{"formula": "CuAs2Te", "sg": "C2/m", "xc": "r2SCAN", "formation energy from the elements [eV per atom]": 0.07}